DFT results

a-InGaZnO₄ obtained at a quenching rate of 3 K ps⁻¹, O atom (neighbours Ga at 1.95 Å (which has 5 O), Zn at 2.04 Å (4 O), In at 2.25 Å (5 O), In at 2.42 Å (6 O); 2.68 Å from the defect) at an O vacancy (charge +1; the missing O was bonded to 3 In and 1 Zn; nearest metals In at 2.1 Å, Zn at 2.2 Å, In at 2.6 Å, In at 3.1 Å and In at 3.3 Å) by DFT-r2SCAN (remark: a learned potential made the glass; it may ionize in a larger cell; this form is never the stable one in HSE06) → site-projected s spin magnetisation (PAW sphere) 0.009 electrons, p-projected spin density integrated over the atomic PAW sphere 0.028 electrons